Tb<sub>0.6</sub>Sc<sub>0.4</sub>O<sub>1.5</sub>/4H-SiC gate stack
functional: r2SCAN
remark: a learned potential made the glass
dielectric film density: 6.415 g/cm^3
optical permittivity of the dielectric: 3.950

Hf<sub>0.6</sub>Ge<sub>0.4</sub>O<sub>2</sub>/GaN gate stack
functional: r2SCAN
remark: a learned potential made the glass
dielectric film density: 6.587 g/cm^3
optical permittivity of the dielectric: 3.379